First-principles data

## adsorbed Ge monomer on Si(100)-(2×1) with one Cl at each end of every surface dimer
r²SCAN+rVV10 results
remark: this method missed its lab check on barriers; a lower site may have been missed; the adatom is metastable, as it's lower once it enters or rearranges the surface; it may sink or react before it hops; may depend on the cell and k-mesh
lowest-barrier direction's hop activation energy: 1.206 eV

## a single Au adatom on graphene under 1.5% of biaxial tension
r²SCAN+rVV10 results
remark: this method missed its lab check on barriers
lowest-barrier direction's hop activation energy: 0.030 eV

## single hydrogen adatom on a bare TiC(100) surface
r²SCAN+rVV10 results
remark: this method missed its lab check on barriers
lowest-barrier direction's hop activation energy: 1.073 eV

## a single Ta adatom on W(110) under 3% of biaxial tension
RPBE results
remark: not checked against measurements
lowest-barrier direction's hop activation energy: 0.771 eV

## one Ni atom adsorbed on the Al(111) slab with an applied equibiaxial tensile strain of 1.5%
r²SCAN+rVV10 results
remark: not checked against measurements
lowest-barrier direction's hop activation energy: 0.092 eV
E_exch, barrier for swapping with a top-layer atom: 0.090 eV

## one Au adatom on the Cu(110) surface biaxially compressed by 3%
PBEsol results
remark: not checked against measurements
lowest-barrier direction's hop activation energy: 0.421 eV
hopping barrier in the direction with the second-lowest diffusion barrier: 1.016 eV
E_exch, barrier for swapping with a top-layer atom: 0.250 eV

## one adsorbed Cr atom on an Au(100) substrate
RPBE results
remark: the same calculation in r2SCAN+rVV10 missed its lab check on barriers
lowest-barrier direction's hop activation energy: 0.659 eV
E_exch, barrier for swapping with a top-layer atom: 0.152 eV

## individual tungsten adatom on a two-monolayer pseudomorphic copper film on Ru(0001)
RPBE results
remark: not checked against measurements; the adatom is metastable, as it's lower once it enters or rearranges the surface; it's partly embedded in the top layer; functionals disagree on its spin; the added element's arrangement is assumed
lowest-barrier direction's hop activation energy: 0.130 eV
E_exch, barrier for swapping with a top-layer atom: 0.238 eV

## one adsorbed N atom on an Nb(110) substrate
PBEsol results
remark: the same calculation in r2SCAN+rVV10 missed its lab check on barriers
lowest-barrier direction's hop activation energy: 1.292 eV

## a single Ge adatom on Mo(100)
r²SCAN+rVV10 results
remark: this method missed its lab check on barriers; the slab's magnetism may be an artefact
lowest-barrier direction's hop activation energy: 1.675 eV
E_exch, barrier for swapping with a top-layer atom: 1.960 eV

## isolated Rh adatom on Rh(111) with 0.25 ML S
r²SCAN+rVV10 results
remark: not checked against measurements; the program warned about an electronic state; the slab's magnetism may be an artefact; the added element's arrangement is assumed
lowest-barrier direction's hop activation energy: 0.546 eV

## one adsorbed P atom on an Pt(111) substrate
r²SCAN+rVV10 results
remark: this method missed its lab check on barriers; the program warned about an electronic state
lowest-barrier direction's hop activation energy: 0.568 eV

## lone O adatom on an octahedrally coordinated (1T) PtS2 monolayer
r²SCAN+rVV10 results
remark: this method missed its lab check on barriers
lowest-barrier direction's hop activation energy: 2.482 eV

## one adsorbed Bi atom on an Re(0001) substrate
PBEsol results
remark: the same calculation in r2SCAN+rVV10 missed its lab check on barriers
lowest-barrier direction's hop activation energy: 0.105 eV